DFT results

formula & symmetry & system & functional & total magnetic moment per atom [Bohr magnetons per atom] \\
\hline
CoCuFePd & Pmmm & -1.5% biaxial strain in the (001) plane & DFT (PBE) & 1.2 \\
AuNdPb & P-3m1 & - & WC & 1.2 \\
corundum vanadium sesquioxide & - & +2.4% uniaxial strain along [0001] & DFT (PBEsol) & 0.4 \\
Co8NbTa2Ti & R3m & - & DFT (PBE) & 0.2 \\
Gd2O2Sb & I4/mmm & on the lattice of Gd2BiO2 & DFT (PBEsol) & 2.8 \\
barium monoferrite (BaFe2S4) & I4/m & +2.4% biaxial strain in the (001) plane & r²SCAN+rVV10 & 0.0 \\
CoFeNi2 & R-3m & -1.5% biaxial strain in the (0001) plane, other dimensions held & DFT (PBEsol) & 1.3 \\
cubic perovskite rubidium manganese fluoride & Pm-3m & on the lattice of KMnF3 & HSEsol & 0.0 \\
PtS2Se2V & C2/m & +3% uniaxial strain along [001], other dimensions held & PBE+D3(BJ) & 0.2 \\
BiMn2O6Sc & R3 & - & PBE0 & 0.8 \\
NiIn2O4 & Fd-3m & - & rVV10 & 0.3 \\
FeZn7Ge4O16 & P-1 & - & r2SCAN meta-GGA & 0.1 \\
Mn2CoNi & Pmmm & at 4 GPa & r2SCAN meta-GGA & 0.3 \\
sodium iron trifluoride & Cmcm & - & r2SCAN meta-GGA & 0.8 \\
Ca2CoSi2O7 & P-421m & spins ferromagnetic & DFT (PBE) & 0.2 \\
Co3Ge3MnPb & R3 & - & DFT (PBEsol) & 0.3 \\